Simulation summary

titanium monosilicide (TiSi) [Pnma, No. 62], bound O–vacancy pair, with the vacancy on the Ti site,, 1 Si and 2 Ti around the oxygen atom; r²SCAN (remark: not checked against measurements); binding energy of interstitial O to the vacancy (positive if they attract, without zero-point energy) 1.00 eV; binding energy of interstitial O to the vacancy (positive if they attract, with zero-point energy) 1.02 eV